Calculations on Cu2PdSn (space group P21/m) (-0.5% (001) biaxial strain) with DFT-r2SCAN yield a maximum first-shell bond length around palladium of 2.874 angstrom and an εzz (z normal to the (001) plane) of 0.618 %.